LAK on r2SCAN geometries run on amorphous InGaZnO4 cooled from the melt at 3 K/ps, O atom (bonded to 1 In and 3 Zn; 3.24 Å from the defect) at an O vacancy (charge +2; the missing O was bonded to 1 In, 1 Ga and 1 Zn; nearest metals Zn at 2.3 Å, Zn at 2.8 Å, Ga at 3.0 Å, Ga at 3.0 Å and In at 3.2 Å) (remark: such values missed their lab check; a learned potential made the glass) finished: ¹⁷O quadrupolar coupling constant C_Q = -1.96 MHz